First-principles data

compound & system & theory & remark & ΔE relative to AbBcA BaAcB stacking [meV per unit cell] & spacing of the atomic planes bounding the van der Waals gap [Å] \\
\hline
a bilayer of α-In2Se3-type Al2Te3 (fourfold side down) in AbBcA AcCbA stacking & sites lettered from the bottom, anions in capitals & rev-vdW-DF2 & not checked against measurements; rough, as the gap is nearly or fully closed; sensitive to the choice of valence shells & 93.53 & 4.191 \\